## NiPtO4 (P2/m)
vdW-DF-C09 results
energy of mixing from NiO2 and PtO2 in the P-3m1 structure: 24.09 meV/atom